Simulation summary

Compound, Space group, System, Theory, Result
Bi2SbGaTe6, "Cm, monoclinic", "nanosheet, 2 layers", rev-vdW-DF2, nearest-neighbor distance averaged over all atoms 2.914 Å; vertical height h between the lowest and highest atoms 18.11 Å; mean interlayer spacing ⟨d⟩ 10.30 Å
L12 MnNi3, Pm-3m, "(111) surface, 8.1 Å film", PBEsol, density of electronic states g(E) within roughly 0.2 eV on either side of the Fermi level 1.174 states/eV per atom; spin polarization ratio near the Fermi energy -17.39 %; maximum site-projected spin moment 3.418 Bohr magnetons
In2Al3Ga3N2As6, "C2, monoclinic", -, PET-OMAD-S (machine-learned potential), bulk modulus B_0 76 GPa
Sn3CuO4, P4mm, "Ga substituting for Cu, 1 in 4", r²SCAN, density of electronic states g(E) within roughly 0.4 eV on either side of the Fermi level 0.107 states/eV per atom